DFT results

When ZrTaCu2 in P4mm is calculated with revPBE, the volume per atom is 16.6 Å³ per atom.
We ran Stillinger-Weber (force field) on rhombohedral ordered ZnS0.5Se0.5 in R3m (-1.2% axial strain in the [0001] direction) and found that its volume per atom is 21.3 Å³ per atom.